r²SCAN gives the indium aluminum nitride InAl5N6 (space group P3m1) a mean atomic volume of 11.2 Å³ per atom.
r²SCAN gives the magnesium cadmium mercury telluride Mg2Cd2HgTe5 (space group Cm) (+2% biaxial strain in the (001) plane) a mean atomic volume of 35.2 Å³ per atom.